DFT results

| Compound | Space group | Case | Functional | Result |
|---|---|---|---|---|
| C2Hf2NTa | P63/mmc | (10-12) facet | r²SCAN | surface energy γ 2.86 J m-2 |
| Cu4FeGa3O11Rh2 | P3m1 | - | r²SCAN+U | FM stabilisation energy against the most favourable competing order -8 meV per magnetic atom |
| As2Ba2Ni | Cmcm | - | r²SCAN | volumetric mass density 5.90 g/cm^3; energy above the convex hull of competing phases 131 meV/atom; energy of cohesion 3.83 eV per atom; density of states at the Fermi energy 0.37 per eV per atom |
| Cr3Si-type PtV3 | - | - | r²SCAN | modulus of rigidity 113 GPa; Young's modulus 288 GPa |
| Mn4OsIrPd4 | Amm2 | - | r²SCAN | E_form -0.17 eV per atom |
| Au2CrO6Pt | P2/m | - | r²SCAN+U | magnetic moment 0.00 μB/atom |
| LaYMo2N6 | Pc | - | r²SCAN | calculated minimum direct band gap 1.44 eV |
| BeCuN4PTi | I-4 | - | r²SCAN | magnetic moment 0.00 μB/atom |